Calculated properties

| Compound | Symmetry | System | Functional | Result |
|---|---|---|---|---|
| TiPt2 | I4/mmm | on the lattice of HfPt2 | PBEsol | theoretical band gap E_g 0.00 eV |
| GaAl6BN8 | P-4m2 | - | PBEsol | volume per atom 9.9 Å³/atom |
| Ta2Nb2GeSi | P4mm | - | AM05 | formation energy per atom -0.41 eV/atom |
| B2PAs | P-4m2 | +0.75% biaxial strain in the (100) plane | optB86b-vdW | volume per atom 12.9 Å³/atom |
| YSc2In3N6 | P3m1 | - | PET-OMat-S (machine-learned potential) | formation energy per atom -0.80 eV/atom |
| SrAgIBr5 | P1 | - | PBEsol | volume per atom 36.5 Å³/atom |
| WCu5 | P-62m | on the lattice of WRu5 | LDA | near-Fermi-level density of states (DOS, window half-width ≈ 0.2 eV) 0.421 states/eV per atom |
| Sr3Ti2SnO9 | P-3m1 | -1.2% uniaxial strain along [11-20] | r²SCAN+rVV10 | strain energy per atom 1.582 meV/atom; longitudinal stress in uniaxial tension (+) or compression (−) -3.438 GPa |
| Hf3CN2 | I4/mmm | on the lattice of Ti3CN2 | LDA | near-Fermi-level density of states (DOS, window half-width ≈ 0.2 eV) 0.198 states/eV per atom |
| NbPtCu | P-6m2 | - | PBEsol | lowest optical-branch frequency at the BZ center (negative for an imaginary mode) 80.51 cm⁻¹; ρ_ab (phonon-limited, 300 K) 22.82 μΩ·cm; ρ_c (phonon-limited, 300 K) 19.70 μΩ·cm; electron-phonon coupling parameter 0.689; mean free path of electrons at room temperature 4.054 nm |
| BaRaPd2O6 | P3m1 | - | r2SCAN | volume per atom 15.5 Å³/atom |
| RbKCaSnO4 | P2/m | -3% biaxial strain in the (001) plane | PBEsol | strain energy per atom 18.08 meV/atom; average of the two in-plane principal stresses (tension taken as positive) -6.675 GPa |